Computed values

compound; symmetry; system; functional; average lattice thermal conductivity at 300 K (PBEsol) [W/m·K]
monoclinic BiTaO4 (bismuth orthotantalate); C2/c, monoclinic; temperature: 300; Boltzmann equation in PBEsol; 2.86